First-principles data

monocation [Ce(H2P2O7)(H2O)7]⁺ in water solution, capped square antiprismatic, doublet, ligand bound by 2 phosphoryl O, protonated at phosphoryl O ×2; ligand, in any protonation state: pyrophosphate / ωB97M-V/SMD//B3LYP-D4 with no outer waters / lowest cerium–phosphoryl O Wiberg bond order 0.37 / largest Ce–O(phosphoryl) Wiberg bond index of the ligand 0.42 / lowest Ce–H2O bond order (Wiberg) 0.26 / largest Wiberg index between cerium and any aqua ligand 0.29